Calculated properties

Q: What does hybrid DFT (HSE06) give for the (0001) face of MgNiO3 (#148) (9.0 Å thin film)?
A: The ionization potential (IP) is 9.05 eV.

Task: estimate the sX-LDA result for the (11-20) face of CsBiSTe (#160) (6.5 Å thin film).
Answer: ionization potential (IP) 5.09 eV

Q: What does DFT (r2SCAN) give for the (100) face of YSc4N5 (#12) (9.3 Å thin film)?
A: The ionization potential (IP) is 3.85 eV.

Task: estimate the DFT (r2SCAN) result for the (100) surface of Ga3Al2Sb5 (C2) (4.8 Å film).
Answer: ionization potential (IP) 4.55 eV

Task: estimate the r2SCAN+SOC result for a sheet of PtSSe (remark: doubtful).
Answer: ionization potential (IP) 6.50 eV

Task: estimate the N12 result for the (100) surface of KNOF2 (Pnma) (13.8 Å film).
Answer: ionization potential (IP) 6.92 eV

Q: What does DFT (r2SCAN) give for H substituting for O (site 2 of 2) in a sheet of MoO2Cl2 (1 in 8)?
A: The ionization potential (IP) is 6.50 eV.

Q: What does HISS give for a (11-20) thin film of RbScS2 (~10 Å thick, outermost Rb replaced by K)?
A: The ionization potential (IP) is 5.30 eV.

Q: What does hybrid DFT (HSE06) give for the (100) face of AlB2P2As (#5) (5.1 Å thin film)?
A: The ionization potential (IP) is 5.43 eV.

Task: estimate the r2SCAN+rVV10 result for a sheet of Sn4Ge4Se5Te3 (Pm) (1 layer) (remark: doubtful).
Answer: ionization potential (IP) 4.24 eV

Task: estimate the hybrid DFT (HSE06) result for the (100) face of NaLiZnO2 (#12) (5.3 Å thin film).
Answer: ionization potential (IP) 4.84 eV

Task: estimate the DFT-PBEsol result for the (11-20) face of MgCd3STe3 (#156) (6.7 Å thin film).
Answer: ionization potential (IP) 5.53 eV

Task: estimate the DFT (r2SCAN) result for the (110) surface of IrNiO4 (I41md) (4.4 Å film) (remark: doubtful: the cell isn't fully relaxed).
Answer: ionization potential (IP) 6.48 eV

Q: What does r2SCAN+D3(BJ) give for the (11-20) face of ordered InP0.25Sb0.75 (#160) (6.7 Å thin film)?
A: The ionization potential (IP) is 4.96 eV.

Q: What does DFT (LDA) give for an atomically thin sheet of PbZnSeTe (#156) (2L) (remark: doubtful)?
A: The ionization potential (IP) is 5.39 eV.

Q: What does PBEsol+SOC give for the (001) face of GdS2 (#14) (3.9 Å thin film)?
A: The ionization potential (IP) is 6.07 eV.

Task: estimate the DFT-PBEsol result for the (100) face of Tl2TiO3 (#62) (18.9 Å thin film).
Answer: ionization potential (IP) 5.27 eV

Task: estimate the DFT-PBEsol result for the (010) face of YCuSTe (#14) (11.0 Å thin film).
Answer: ionization potential (IP) 5.16 eV

Q: What does WC give for the (001) face of InAs (#136) (10.8 Å thin film)?
A: The ionization potential (IP) is 4.82 eV.
When InAs (F-43m) is measured, the ionisation energy is 5.3 eV (photoemission threshold).

Task: estimate the DFT (r2SCAN) result for the (010) face of HCdOF (#31) (11.0 Å thin film).
Answer: ionization potential (IP) 7.19 eV

Task: estimate the HISS+SOC result for the (100) face of RbIO3 (#31) (12.6 Å thin film).
Answer: ionization potential (IP) 7.21 eV

Task: estimate the hybrid DFT (HSE06) result for the (110) face of Sr2RuH6 (#225) (10.6 Å thin film).
Answer: ionization potential (IP) 4.71 eV

Q: What does DFT (LDA) give for a sheet of Mo4Se7S (R3m) (2 layers) (remark: doubtful)?
A: The ionization potential (IP) is 5.21 eV.

Q: What does DFT (r2SCAN) give for the (010) face of MgTe2 (#58) (14.1 Å thin film)?
A: The ionization potential (IP) is 4.99 eV.

Task: estimate the DFT (r2SCAN) result for a (001) film of Tl2ZrBr6 (about 12 Å thick (on the ordered crystal's own axes), with Cl for the outermost Br).
Answer: ionization potential (IP) 6.87 eV

Q: What does r2SCAN+D4 give for the (010) face of Cd2ZnS3 (#31) (12.1 Å thin film)?
A: The ionization potential (IP) is 6.14 eV.

Q: What does DFT (r2SCAN) give for the (100) face of Cs2VOF5 (#107) (12.4 Å thin film)?
A: The ionization potential (IP) is 7.93 eV.

Q: What does HSE12s give for the (10-10) surface of ScAg2InO4 (P-3m1) (14.0 Å film)?
A: The ionization potential (IP) is 6.20 eV.

Task: estimate the DFT (r2SCAN) result for the (100) face of LiZnPO4 (#82) (9.5 Å thin film).
Answer: ionization potential (IP) 8.03 eV

Task: estimate the DFT (LDA) result for the (100) face of BaAl2Te4 (#125) (8.4 Å thin film).
Answer: ionization potential (IP) 5.76 eV

Task: estimate the r2SCAN+D3(BJ) result for an atomically thin sheet of BaBi2O4 (#166) (2L).
Answer: ionization potential (IP) 4.67 eV

Task: estimate the r2SCAN+rVV10 result for the (100) face of orthorhombic YNiO3 (5.5 Å thin film).
Answer: ionization potential (IP) 5.98 eV